Simulation summary

Formula & Case & Method & Remark & Result \\
\hline
clean TiN (100) facet & reaction MoCl5 → MoCl4* + Cl* at a full inhibitor layer of benzotriazole (bound by benzotriazole → C6H4N3* + ½ H2; 5.0 per nm²), 1.78 nm² cell, gas at 10 Pa & transition-state theory on rev-vdW-DF2//r2SCAN+rVV10 & not checked against measurements; from a constrained structure, not a true saddle; its electronic state is in doubt; the adsorbed precursor is ionized, so this holds only at about one per cell; the final products' energy is unknown; with estimated vibrations & log10 of the net turnover frequency in s⁻¹ at 250 °C, neglecting competing reactions -40.8; log10 of the net turnover frequency in s⁻¹ at 400 °C, neglecting competing reactions -32.2; log10 of the net turnover frequency in s⁻¹ at 550 °C, neglecting competing reactions -26.7 \\
bare Ru(0001) slab & reaction HfCp(NMe2)3 → C11H22HfN3* + H* (by C-H scission; HfCp(NMe2)3 = (cyclopentadienyl)tris(dimethylamido)hafnium) at a full inhibitor layer of butylamine (bound by BuNH2 → C4H10N* + ½ H2; 2.5 per nm²), less one molecule per cell,, 1.57 nm² cell, gas at 10 Pa & transition-state theory on r2SCAN+rVV10 & not checked against measurements; an unconfirmed saddle; assumes that the H is carried off; with estimated vibrations & log10 of the net turnover frequency in s⁻¹ at 150 °C, neglecting competing reactions 4.0; log10 of the net turnover frequency in s⁻¹ at 250 °C, neglecting competing reactions 4.1; log10 of the net turnover frequency in s⁻¹ at 350 °C, neglecting competing reactions 3.9 \\
amorphous Si3N4 with 4.3 NH2 and 4.3 NH per nm² & reaction N-H* + Ru(PhEt)(Et-chd) → N-Ru(Et-chd)(PhEt·H)* (Ru(PhEt)(Et-chd) = (1-ethyl-1,4-cyclohexadiene)(ethylbenzene)ruthenium) at a full inhibitor layer of acetic acid (bound by AcOH + NH2* → C2H3O2* + NH3; 4.3 per nm²), less one molecule per cell,, 1.16 nm² cell, gas at 10 Pa & transition-state theory on rev-vdW-DF2//r2SCAN+rVV10 & not checked against measurements; a spectator ligand has slipped on or left its metal; an unconfirmed saddle; crowded by its periodic images; its edge-sharing tetrahedra may be unusually reactive; one patch of a glass that a learned potential made; the product can fall back, so it assumes a further step that takes 1 s; the slab has a lower form; with estimated vibrations & log10 of the net turnover frequency in s⁻¹ at 150 °C, neglecting competing reactions -28.2; log10 of the net turnover frequency in s⁻¹ at 250 °C, neglecting competing reactions -25.8; log10 of the net turnover frequency in s⁻¹ at 350 °C, neglecting competing reactions -24.2 \\
amorphous SiO2 with 4.1 OH per nm² & reaction O-[C4H12NSi]* + Ru(EtCp)(NC4H4) → O-Ru(NC4H4)* + [C4H12NSi]EtCp (Ru(EtCp)(NC4H4) = (ethylcyclopentadienyl)(pyrrolyl)ruthenium) at a full inhibitor layer of bis(dimethylamino)dimethylsilane (bound by SiMe2(NMe2)2 + H* → SiC4H12N* + C2H7N; 2.1 per nm²), less one molecule per cell,, 1.45 nm² cell, gas at 10 Pa & transition-state theory on r2SCAN+rVV10 & not checked against measurements; from a constrained structure, not a true saddle; one patch of a glass that a learned potential made; the final products' energy is unknown; the reference layer relaxed to a lower form; the slab has a lower form; with estimated vibrations & log10 of the net turnover frequency in s⁻¹ at 150 °C, neglecting competing reactions -49.0; log10 of the net turnover frequency in s⁻¹ at 250 °C, neglecting competing reactions -40.0; log10 of the net turnover frequency in s⁻¹ at 350 °C, neglecting competing reactions -34.0 \\
hydroxylated (-111) surface of monoclinic ZrO$_2$, with 4.5 bridging OH groups per nm² & reaction C3H9Si* + H2O → C3H10OSi + H* at a full inhibitor layer of (dimethylamino)trimethylsilane (bound by SiMe3(NMe2) + H* → SiC3H9* + C2H7N; 3.0 per nm²), 1.33 nm² cell, gas at 10 Pa & transition-state theory on optB88-vdW//r2SCAN+rVV10 & r2SCAN+rVV10 missed its lab check on layers' densities and losses; a lower path may exist; with estimated vibrations & log10 of the net turnover frequency in s⁻¹ at 150 °C, neglecting competing reactions -6.0; log10 of the net turnover frequency in s⁻¹ at 250 °C, neglecting competing reactions -4.9; log10 of the net turnover frequency in s⁻¹ at 350 °C, neglecting competing reactions -4.1; log10 of the net turnover frequency in s⁻¹ at 450 °C, neglecting competing reactions -3.5 \\
amorphous HfO2 with 6.7 OH per nm² & reaction O-H* + HfCpCl3 → O-Hf(C5H5)Cl2* + HCl (HfCpCl3 = trichloro(cyclopentadienyl)hafnium) at a full inhibitor layer of bis(dimethylamino)dimethylsilane (bound by SiMe2(NMe2)2 + H* → SiC4H12N* + C2H7N; 1.7 per nm²), less one molecule per cell,, 1.19 nm² cell, gas at 10 Pa & transition-state theory on HSE06-D3(BJ)//r2SCAN+rVV10 & not checked against measurements; from a constrained structure, not a true saddle; one patch of a glass that a learned potential made; the separated products may be too high; with estimated vibrations & log10 of the net turnover frequency in s⁻¹ at 150 °C, neglecting competing reactions 4.1; log10 of the net turnover frequency in s⁻¹ at 250 °C, neglecting competing reactions 4.1; log10 of the net turnover frequency in s⁻¹ at 350 °C, neglecting competing reactions 4.0 \\
bare W(110) slab & reaction pyrrole → NC4H4* + H* (by N-H scission), 1.13 nm² cell, gas at 10 Pa & transition-state theory on rev-vdW-DF2//r2SCAN+rVV10 & this method missed its lab check on sticking probabilities; assumes that the H is carried off; with estimated vibrations & log10 of the net turnover frequency in s⁻¹ at 150 °C, neglecting competing reactions 3.5; log10 of the net turnover frequency in s⁻¹ at 250 °C, neglecting competing reactions 4.4; log10 of the net turnover frequency in s⁻¹ at 350 °C, neglecting competing reactions 4.4; log10 of the net turnover frequency in s⁻¹ at 450 °C, neglecting competing reactions 4.4 \\
amorphous Al$_2$O$_3$ film surface with an areal OH density of 7.2/nm² & reaction SiH3Cl → SiH3* + Cl*, 1.11 nm² cell, gas at 10 Pa & transition-state theory on optB88-vdW//r2SCAN+rVV10 & r2SCAN+rVV10 missed its lab check on sticking probabilities; a lower path may exist; a product has no bond to the surface, and might desorb; includes a surface proton's move; one patch of a glass that a learned potential made; the product can fall back, so it assumes a further step that takes 1 s; the slab has a lower form; with estimated vibrations & log10 of the net turnover frequency in s⁻¹ at 150 °C, neglecting competing reactions -4.4; log10 of the net turnover frequency in s⁻¹ at 250 °C, neglecting competing reactions -4.0; log10 of the net turnover frequency in s⁻¹ at 350 °C, neglecting competing reactions -5.4; log10 of the net turnover frequency in s⁻¹ at 450 °C, neglecting competing reactions -6.6 \\
bare Cu(111) slab & reaction Hf(NMe2)4 → C8H23HfN4* + H* (by C-H scission; Hf(NMe2)4 = tetrakis(dimethylamido)hafnium) at a full inhibitor layer of (dimethylamino)dimethyl(octyl)silane (bound by SiMe2(nOct)(NMe2) → SiC12H28N* + ½ H2; 1.3 per nm²), less one molecule per cell,, 1.48 nm² cell, gas at 10 Pa & transition-state theory on r2SCAN+rVV10 & not checked against measurements; assumes that the H is carried off; with estimated vibrations & log10 of the net turnover frequency in s⁻¹ at 150 °C, neglecting competing reactions 0.9; log10 of the net turnover frequency in s⁻¹ at 250 °C, neglecting competing reactions -0.2; log10 of the net turnover frequency in s⁻¹ at 350 °C, neglecting competing reactions -1.0 \\
Cu2O(100) with 5.6 bridging OH per nm² (a model of copper's native oxide) & reaction Ru(EtCp)2 → C14H17Ru* + H* (by C-H scission, and then H2O leaves to the gas; Ru(EtCp)2 = bis(ethylcyclopentadienyl)ruthenium) at a full inhibitor layer of acetylacetone (enol) (bound by Hacac + OH* → C5H7O2* + H2O; 2.8 per nm²), 1.43 nm² cell, gas at 10 Pa & transition-state theory on rev-vdW-DF2//r2SCAN+rVV10 & not checked against measurements; the product can fall back, so it assumes a further step that takes 1 s; with estimated vibrations & log10 of the net turnover frequency in s⁻¹ at 150 °C, neglecting competing reactions -34.6; log10 of the net turnover frequency in s⁻¹ at 250 °C, neglecting competing reactions -27.7; log10 of the net turnover frequency in s⁻¹ at 350 °C, neglecting competing reactions -22.8 \\
amorphous TiO$_2$ film surface with an areal OH density of 4.1/nm² & reaction Ru(tmm)(CO)3 → Ru(tmm)(CO)2* + CO (Ru(tmm)(CO)3 = tricarbonyl(trimethylenemethane)ruthenium) at a full inhibitor layer of ethanol (bound by EtOH + OH* → C2H5O* + H2O; 4.1 per nm²), 1.46 nm² cell, gas at 10 Pa & transition-state theory on rev-vdW-DF2//r2SCAN+rVV10 & not checked against measurements; one patch of a glass that a learned potential made; with estimated vibrations & log10 of the net turnover frequency in s⁻¹ at 150 °C, neglecting competing reactions -19.5; log10 of the net turnover frequency in s⁻¹ at 250 °C, neglecting competing reactions -16.0; log10 of the net turnover frequency in s⁻¹ at 350 °C, neglecting competing reactions -13.5 \\
bare Mo(110) slab & reaction Hhfac → C5HF6O2* + H* (by C-H scission; Hhfac = hexafluoroacetylacetone (enol)), 1.12 nm² cell, gas at 10 Pa & transition-state theory on optB88-vdW//r2SCAN+rVV10 & r2SCAN+rVV10 missed its lab check on sticking probabilities; assumes that the H is carried off & log10 of the net turnover frequency in s⁻¹ at 150 °C, neglecting competing reactions 4.2; log10 of the net turnover frequency in s⁻¹ at 250 °C, neglecting competing reactions 4.2; log10 of the net turnover frequency in s⁻¹ at 350 °C, neglecting competing reactions 4.2; log10 of the net turnover frequency in s⁻¹ at 450 °C, neglecting competing reactions 4.1 \\